{"formula": "SrAg2", "sg": "#227", "xc": "DFT-PBE", "calculated band gap [eV]": 0.0}
{"formula": "Na2Li2Se3S", "sg": "#156", "xc": "HSE06@PBE", "calculated band gap [eV]": 1.3}
{"formula": "Ni3SO6", "sg": "#146", "case": "on the lattice of Ni3SeO6", "xc": "HSEsol", "calculated band gap [eV]": 2.9}
{"formula": "Cd3S2Se", "sg": "#156", "case": "+2% uniaxial strain along [0001], other dimensions held", "xc": "DFT-PBEsol", "calculated band gap [eV]": 0.5}
{"formula": "MgNi3O4", "sg": "#166", "xc": "WC", "calculated band gap [eV]": 0.9}
{"formula": "TiSiO4", "sg": "#186", "xc": "DFT-HSE06", "calculated band gap [eV]": 5.8}
{"formula": "In2Ga2AlAs5", "sg": "#8", "xc": "HSE06@PBE", "calculated band gap [eV]": 0.9}
{"formula": "PbCdS2", "sg": "Cm", "xc": "revPBE", "calculated band gap [eV]": 0.0}
{"formula": "Ga2NSb", "sg": "#156", "xc": "HSE06+D3(BJ)", "calculated band gap [eV]": 0.0}
{"formula": "WMo3", "sg": "#51", "xc": "TPSS", "calculated band gap [eV]": 0.0}
{"formula": "ScSb3Se4Te2", "sg": "#160", "case": "+1% biaxial strain in the (0001) plane", "xc": "DFT (LDA)", "calculated band gap [eV]": 0.5}
{"formula": "Ba2NiVO6", "sg": "P4/mmm", "xc": "DFT-PBE", "calculated band gap [eV]": 0.0}